At the DFT (PBEsol) level, orthorhombic bismuth tungsten oxide (Pca2<sub>1</sub>) shows a maximum longitudinal piezoelectric stress coefficient of 3.97 C/m2, a maximum longitudinal piezoelectric strain coefficient of 37.2 pC/N, a g<sub>33</sub>,max of 79.6 mV m/N, a maximum shear-mode piezoelectric charge coefficient of 61.7 pC/N, a piezoelectric d coefficient for hydrostatic loading of 44.4 pC/N and a maximum thickness-extensional electromechanical coupling k_t² of 31.3 %.
At the r2SCAN meta-GGA level, the sodium barium niobium oxide NaBaNb<sub>2</sub>O<sub>6</sub> (P4/mmm) shows a computed energy band gap of 0.00 eV.
At the r2SCAN, Reuss's bound at 300 K level, Sc5O7 (C2/m) shows a bulk modulus in the Reuss approximation at T = 300 K from the r2SCAN meta-GGA of 182.8 GPa.
According to HSE06 hybrid DFT, barium bismuth tantalate (BaBi<sub>2</sub>Ta<sub>2</sub>O<sub>9</sub>) (Fmm2) has a ρ of 8.74 g/cm^3 and an E<sub>hull</sub> (compound itself excluded from the hull) of 9 meV per atom.
According to derived from AMSET without the carriers' screening of phonons (r2SCAN's bands fitted to HSE06's, with spin-orbit coupling), and from the phonons' Boltzmann equation (r2SCAN+rVV10), gudmundite (FeSbS) has a figure of merit zT at 600 K and optimal electron doping, with κ<sub>l</sub> scaled from its 300 K value of 0.31.
At the HSE06 hybrid DFT level, SbB<sub>3</sub>O<sub>6</sub> (C2) shows a computed lowest direct bandgap of 5.81 eV.
According to r2SCAN meta-GGA, RuZn<sub>3</sub> intermetallic (I4/mmm) has a max. atomic moment of 0.77 μ_B, a saturation magnetisation μ_0M_s of 0.00 T, an absolute DOS spin polarization at E<sub>F</sub> of 0.00 % and a ferromagnetic stabilization energy relative to the lowest competing magnetic order of -12 meV per magnetic atom.
According to an independent-particle absorption spectrum (r2SCAN+U, shifted to HSE06's gap), Ba<sub>2</sub>Fe<sub>2</sub>As<sub>4</sub>O<sub>11</sub> (I4/mcm) (gap: HSE06, wavelength: 589, thickness: 500) has a computed optical absorption edge minus bandgap of 0.08 eV, a real refractive index (589 nm) of 2.00 and a birefringence Δn at 589 nm of 0.016.